Calculated properties

[rVV10] BiTe₂ (space group P-1): density = 7.157 g/cc, ⟨dNN⟩ = 3.156 angstrom, cell length a = 4.472 angstrom, b-axis length = 6.241 angstrom, c = 8.006 angstrom, mean first-shell distance at the Te site = 3.289 angstrom